Computed values

DD-PBE0 on HSE06 geometries gives substitutional Fe on the Ga site neighboring substitutional Sc on the Ga site in gallium(III) nitride (GaN) (charge +1, spin 2, about C1 symmetry, nucleus: Ga with 4 N at 1.93 to 2.01 Å, 3.15 Å from the atom with the most spin) a quadrupole coupling eQVzz/h of ⁶⁹Ga of 22.6 MHz and a net spin on the atom (in its Voronoi cell) of 0.006 electrons.
HSE06 predicts that Ga on Al's site next to Ga on Al's site in α-Al2O3 (R-3c) (charge +1, spin 1/2, about C1 symmetry, nucleus: Ga with 6 O at 1.87 to 2.15 Å, part of the defect, 2.15 Å from the atom with the most spin) has a quadrupole coupling eQVzz/h of ⁶⁹Ga of 18.2 MHz, a field-gradient asymmetry η of 0.20, a net spin on the atom (in its Voronoi cell) of -0.004 electrons, a net s spin on the atom (in its PAW sphere) of -0.001 electrons, a net p spin on the atom (in its PAW sphere) of -0.002 electrons and a net d spin on the atom (in its PAW sphere) of -0.001 electrons.
PBEsol on HSE06 geometries gives substitutional In on the Ga site neighboring substitutional Mg on the Ga site in monoclinic gallium(III) oxide (charge +1, spin 1, on the Ga site with 6 O at a mean 2.00 Å and the Ga site with 6 O at a mean 2.00 Å, about C1 symmetry, nucleus: Ga with 6 O at 1.93 to 2.10 Å, 4.93 Å from the atom with the most spin) a quadrupole coupling eQVzz/h of ⁶⁹Ga of 14.1 MHz and a net spin on the atom (in its Voronoi cell) of -0.005 electrons.
HSE06 predicts that substitutional Ga on the Al site neighboring substitutional Hf on the Al site in aluminum nitride (AlN) (charge 0, spin 1/2, about C1 symmetry, nucleus: Ga with 4 N at 1.93 to 1.95 Å, part of the defect, 3.14 Å from the atom with the most spin) has a quadrupole coupling eQVzz/h of ⁶⁹Ga of 6.38 MHz, a field-gradient asymmetry η of 0.69, a net spin on the atom (in its Voronoi cell) of 0.009 electrons, a net s spin on the atom (in its PAW sphere) of -0.001 electrons and a net d spin on the atom (in its PAW sphere) of 0.002 electrons.
r2SCAN on HSE06 geometries gives substitutional As on the Si site neighboring substitutional Ga on the Si site in alpha-quartz silicon dioxide (charge -1, spin 1/2, about C1 symmetry, nucleus: Ga with 4 O at 1.80 to 1.82 Å, part of the defect, 3.25 Å from the atom with the most spin) (remark: this charge is never the stable one) a quadrupole coupling eQVzz/h of ⁶⁹Ga of 7.05 MHz and a net spin on the atom (in its Voronoi cell) of 0.007 electrons.
HSE06 gives C on Si's site next to Ga on Si's site in 4H-SiC (P63mc) (4H polytype, charge 0, spin 1/2, on the hexagonal site of Si and the quasi-cubic site of Si, about Cs symmetry, nucleus: Ga with 4 C at 1.97 to 2.20 Å, part of the defect, 2.2 Å from the atom with the most spin) a quadrupole coupling eQVzz/h of ⁶⁹Ga of 58.7 MHz, a field-gradient asymmetry η of 0.00, a net spin on the atom (in its Voronoi cell) of 0.054 electrons, a net s spin on the atom (in its PAW sphere) of -0.008 electrons, a net p spin on the atom (in its PAW sphere) of 0.048 electrons and a net d spin on the atom (in its PAW sphere) of 0.017 electrons.
DD-PBE0 on HSE06 geometries predicts that substitutional Ga on the Mg site neighboring substitutional Sc on the Mg site in magnesia (MgO) (charge -1, spin 1/2, about C2v symmetry, nucleus: Ga with 6 O at 2.19 to 2.44 Å, part of the defect, 2.71 Å from the atom with the most spin) has a quadrupole coupling eQVzz/h of ⁶⁹Ga of -13.8 MHz and a net spin on the atom (in its Voronoi cell) of 0.031 electrons.
r2SCAN on HSE06 geometries predicts that substitutional Re on the Ga site in IGZO (InGaZnO₄) (#10) (Ga and Zn ordered in rows, charge +1, spin 3/2, about C1 symmetry, nucleus: Ga with 4 O at 1.88 to 1.92 Å, 3.18 Å from the atom with the most spin) has a quadrupole coupling eQVzz/h of ⁶⁹Ga of -11.5 MHz and a net spin on the atom (in its Voronoi cell) of 0.015 electrons.